Calculated properties

Mn8Ge [I4/mmm] by HSE06 hybrid DFT → calculated band gap 0.00 eV
trigonal LaLi₂NaP₂ [P3̄m1], Cd dopant on a Li site (Cd_Li), 1 out of 18 by r2SCAN meta-GGA → lattice constant a 4.322 Å, lattice constant c 7.162 Å, mean distance from the doped site to its 7 nearest neighbours 2.766 Å, change in volume per atom 0.574 %
rhombohedral Sn₂Si₄CGe₅ [R3], neutral vacant Si site (Va_Si) (next to 4 Ge), supercell size: 24 atoms by BEEF-vdW → density of states within about 0.4 eV of the Fermi level 0.252 states/eV per atom
CrLiRb₂I₆, (10-10) film, approximately 14 Å thick, indexed in the ordered unit cell, with Br on the outermost I sites by r2SCAN meta-GGA → net magnetic moment 0.30 μB/atom
Hf5Ru6Sn [Immm], neutral B interstitial, 24-atom cell, from the pure elements by r²SCAN+rVV10 → formation energy 1.91 eV
Ca3Pt3Cu [Cmcm], Zn substituting for Cu, 1 in 6 by r2SCAN meta-GGA → lattice constant a 4.232 Å, lattice constant b 10.24 Å, lattice constant c 13.80 Å, mean distance from the doped site to its 4 nearest neighbours 2.533 Å, change in volume per atom 0.293 %
B2TeSeS2 [P-1] by DFT-LDA (remark: doubtful: it includes the strain energy of another functional's geometry) → energy of mixing from BSeS and BTeS in the P-1 structure 1.484 meV/atom
tetragonal GaZn₂Ru₄Ge [P4/mmm], Si dopant on a Ge site (Si_Ge), 1 out of 4 by DFT (PBEsol) → substitution energy -0.83 eV
Sb4Te3 [R-3m], S substituting for Te (3-fold site), 1 in 12 by SevenNet-0 (machine-learned potential) → substitution energy 0.08 eV
hafnon (hafnium silicate), Sn dopant on a Si site (Sn_Si), 1 out of 8 by HSE06 hybrid DFT → calculated widest gap near the Fermi level 6.290 eV, calculated gap between filled and empty levels 6.290 eV; vs observed: undoped HfSiO4 (amorphous): band gap 6.0 eV
monoclinic PbGe₂Br₆ [C2/m], sheet, 2-layer by rVV10 → calculated smallest direct gap 2.376 eV
SrPdZnSn2 [P4/nmm], (100) surface, 4.5 Å film by r²SCAN+D3(BJ) → surface energy 0.95 J/m2
rhombohedral Ti₂SbS [R3m] by OFR2 → density of states within about 0.4 eV of the Fermi level 0.679 states/eV per atom
hexagonal NiSr₃ [P6₃22] by DFT (PBEsol) → bulk modulus 19 GPa
tetragonal MoHf₄Ge₃ [I4/mcm] by PET-OMAD-S (machine-learned potential) → shear modulus (Hill average) 60.38 GPa, Young's modulus (Hill average) 159.0 GPa, elastic constant C11 262.5 GPa, elastic constant C12 114.6 GPa, elastic constant C13 76.71 GPa, elastic constant C33 244.1 GPa
trigonal TaHf₄Se₁₀ [P3̄m1], neutral vacant Se site (Va_Se) (site 2 of 5), supercell size: 45 atoms by rVV10 → density of states within about 0.4 eV of the Fermi level 0.360 states/eV per atom
orthorhombic AlCo₄RuSi₄ [Amm2] by DFT (PBEsol) → density 7.167 g/cm³, mean distance to the nearest neighbour 2.375 Å, lattice constant a 2.842 Å, lattice constant b 3.947 Å, lattice constant c 19.67 Å, mean distance from Al to its 8 nearest neighbours 2.455 Å
6R-tantalum disulfide [R3m], Ge dopant on a Ta site (Ge_Ta) (site 2 of 2), 1 out of 8 by r²SCAN+D3(BJ) → lattice constant a 3.374 Å, lattice constant c 35.91 Å, mean distance from the doped site to its 6 nearest neighbours 2.614 Å, change in volume per atom 2.340 %
orthorhombic Al₃InAs₂Sb₂ [Cmm2], Si dopant on an As site (Si_As), with 12.5% silicon by DFT (PBEsol) → calculated widest gap near the Fermi level 0.530 eV, calculated gap between filled and empty levels 0.000 eV
Ru3Co2Ni [P3m1] by DFT (PBEsol) → formation energy 0.10 eV/atom
tetragonal Cu₂La₄O [I4/mmm] by r2SCAN meta-GGA → lattice constant a 4.991 Å, lattice constant c 14.37 Å
tetragonal Rb₂TeCl₂Br₄ (101) [I4/m], 18.3 Å thick film by r2SCAN meta-GGA → mean distance to the nearest neighbour 2.818 Å, distance between the film's outermost nuclei 15.79 Å, shortest distance between two atoms 2.552 Å
orthorhombic Zn₂MgTe₃ (010) [Cmc2₁], 11.4 Å thick film by HSE06 hybrid DFT → electron affinity 3.12 eV
cubic FeTiBa₂O₆ [Fm3̄m], vanadium dopant on a Ti site, 1 out of 4 by HSE06 hybrid DFT (remark: doubtful: it includes the strain energy of another functional's geometry) → substitution energy 0.34 eV
monoclinic tungsten trioxide [P2₁/c], In dopant on a W site (In_W) (site 2 of 2), 1 out of 8 by DFT (PBEsol) → substitution energy 9.04 eV
wolframite-type gallium niobate (001), 4.9 Å thick film by DFT (PBEsol) → electron affinity 4.44 eV
cubic SnInTa₆ [Pm3̄] by r2SCAN meta-GGA → volume 18.6 Å³/atom
tetragonal Ni₆FeCr [P4/mmm], neutral Ni-on-Fe antisite (Ni_Fe), supercell size: 32 atoms by r²SCAN+rVV10 → density of states within about 0.4 eV of the Fermi level 0.964 states/eV per atom, spin polarisation near the Fermi level -1.45 %, net spin moment of the cell 34.48 μB, largest spin moment on one atom 3.199 μB
half-Heusler ScNiSb [F-43m], Hf substituting for Sc, 12.5% Hf by r2SCAN meta-GGA → lattice constant a 6.079 Å, mean distance from the doped site to its 4 nearest neighbours 2.587 Å, change in volume per atom -0.216 %
HfMoO4 [Cmmm], (100) surface, 13.4 Å film by DFT (PBEsol) → density of states within about 0.2 eV of the Fermi level 0.352 states/eV per atom, spin polarisation near the Fermi level 96.99 %, largest spin moment on one atom 1.217 μB
tetragonal GaFe₄Ti₅ (101) [P4/mmm], 11.5 Å thick film by HSE06 hybrid DFT → work function 3.65 eV
orthorhombic platinum digermanide (110) [Pnnm], 8.5 Å thick film by WC (remark: doubtful: it includes the strain energy of another functional's geometry) → surface energy 1.12 J/m2